[r²SCAN+rVV10] low-density non-crystalline SiO₂, one Ne atom, transition-state structure in the ring of 8 Si and 8 O forming one cell's limiting constriction, whose centre lies 2.29 Å from the nearest atom of the undistorted network, shortest contact 2.51 Å from guest Ne to host O (remark: the glass is a bond-switching model): harmonic vibrational frequency of the guest's highest mode with the glass atoms frozen = 230 cm^-1, 2nd highest harmonic normal-mode frequency of the gas species with the glass network fixed = 90 cm^-1